According to PBEsol, a-Ru30Ta45N25 (from a melt-quench simulation) (remark: a learned potential made the glass) has a typical N–N nearest-neighbor distance of 2.71 Å, a typical separation between each N atom and its closest Ru atom of 2.65 Å, a typical separation between each N atom and its closest Ta atom of 2.06 Å, a typical Ru–Ru nearest-neighbor distance of 2.63 Å, a typical separation between each Ru atom and its closest Ta atom of 2.54 Å and a typical Ta–Ta nearest-neighbor distance of 2.90 Å.